First-principles data

With PET-MAD-S 1.6 (machine-learned potential), we obtain for Sc5SiSe4 (I4/m) a G_VRH of 52.76 GPa, a VRH-averaged elastic modulus E of 129.6 GPa, an elastic tensor component C11 of 158.2 GPa, an elastic tensor component C12 of 45.34 GPa, an elastic tensor component C13 of 27.98 GPa and an elastic tensor component C33 of 196.7 GPa.